| Crystal | Space group | System | Theory | Remark | A(⁹¹Zr) principal value (smallest in magnitude) [MHz] | Intermediate-magnitude principal value of the ⁹¹Zr hyperfine tensor [MHz] | A(⁹¹Zr) principal value (largest in magnitude) [MHz] |
|---|---|---|---|---|---|---|---|
| monoclinic ZrO2 | P21/c | Al on Zr's site next to Ta on Zr's site, charge +1, spin 1/2, about C1 symmetry, nucleus: Zr with 7 O at 2.04 to 2.31 Å, 2.31 Å from the atom with the most spin | hybrid DFT (HSE06) | a lower, rearranged state exists; the isotropic part is numerically unsure by about 3 MHz; the isotropic part lacks core polarization | 7.95 | 8.52 | 10.1 |